Computed values

At the HSE level, LiBa16Cu31O32 in C2/m shows a volume of 17 Å³/atom. According to r²SCAN, LiUO3 in R3c has a volume of 13 Å³/atom.